At the r2SCAN+rVV10 level, a polar o-phase (Pca21) HfO2 (001) film with 6 layers of metal ions and vacuum on both sides (polar axis c, 1×2 cell, with 2 × (OH⁻ added on the positive face and H⁺ added on the negative face), doped with 1 La for Hf and 1 interstitial H per 52 Å² cell, dopants in the outermost cation layer at the polarization's positive face) (remark: this method missed its lab check; includes a lasting rearrangement of the host) shows an energy change on moving La from the middle of the film to the given site (negative if favorable) of -1.968 eV per La.